formula & space group & system & theory & remark & result \\
\hline
rhombohedral ordered Ga0.5Al0.5N & #160 & (0001) biaxial strain, ε = -1.6% & PBE0@PBE & - & computed bandgap 4.79 eV \\
trigonal Ag2AuIn & #156 & - & SevenNet-0 (machine-learned potential) & without LO-TO splitting & highest optical phonon frequency at Γ 146 cm-1 \\